DFT results

GGA-PBEsol run on CrB-type NbB (Cmcm), (001) surface, 7.9 Å film (remark: doubtful) finished: density of states within about 0.2 eV of the Fermi energy = 0.289 states/eV per atom
GGA-PBE run on LaScAl2O6(100) surface (Imm2), t_film = 8.0 Å finished: ionisation energy = 6.23 eV